When AlLuMg2Te5 in R-3m, no. 166 is calculated with r²SCAN+rVV10, the net magnetization is 0.00 μB per atom. When HgLuSn in P-62m, no. 189 is calculated with r2SCAN, the net magnetization is 0.00 μB per atom. We ran PBE on As2Cs2Pt in Cmcm, no. 63 and found that its net magnetization is 0.00 μB per atom. We ran r2SCAN on Cr7Fe2In2S16 in Pm, no. 6 and found that its net magnetization is 0.44 μB per atom. When CoGeHTi in P4/nmm, no. 129 is calculated with r2SCAN, the net magnetization is 0.00 μB per atom. We ran r²SCAN+rVV10 on LaVTeO6 in P-421m and found that its net magnetization is 0.00 μB per atom. We ran r2SCAN on Cl2SV2 in R3m, no. 160 and found that its net magnetization is 0.00 μB per atom. We ran PBE on IrP3Si3 in Cm, no. 8 and found that its net magnetization is 0.00 μB per atom. We ran PBE on A15 AuTa3 and found that its net magnetization is 0.00 μB per atom. We ran r2SCAN on LiS2Sb in Pnma, no. 62 and found that its net magnetization is 0.00 μB per atom. When Br2GeLa4S2Te in R3m, no. 160 is calculated with r²SCAN+D4, the net magnetization is 0.00 μB per atom. When Rb2Te5 in C2/m is calculated with r²SCAN+rVV10, the net magnetization is 0.00 μB per atom. We ran r2SCAN on CaGa2Pr3 in P-3m1, no. 164 (remark: 4f moments left out; the magnetic order is undecided) and found that its net magnetization is 0.12 μB per atom. When Tl4Bi3Cu3O8 in P1 is calculated with r²SCAN+rVV10, the net magnetization is 0.00 μB per atom. We ran r2SCAN on Al2Ga3Li2Mn5 in P4/mmm, no. 123 and found that its net magnetization is 0.00 μB per atom. When AgC2Rb in P4/mmm, no. 123 is calculated with r2SCAN, the net magnetization is 0.00 μB per atom. We ran PBE on CsCoF4 in P4/mmm and found that its net magnetization is 0.00 μB per atom. When BeO6P2 in C2, no. 5 is calculated with PBE0, the net magnetization is 0.00 μB per atom. We ran r2SCAN on Fe4Pt9Au3 in Pm-3m and found that its net magnetization is 0.00 μB per atom. When C4LaLi in C2, no. 5 is calculated with r2SCAN, the net magnetization is 0.00 μB per atom. We ran r2SCAN on As2CrO7 in P-1, no. 2 and found that its net magnetization is 0.20 μB per atom. We ran r²SCAN+U on orthorhombic perovskite CaO3Ti and found that its net magnetization is 0.00 μB per atom. When Ba5I8Cl2 in C2/m is calculated with PBE, the net magnetization is 0.00 μB per atom. We ran r2SCAN on CuFe4LiO8 in C2/m, no. 12 and found that its net magnetization is 0.14 μB per atom.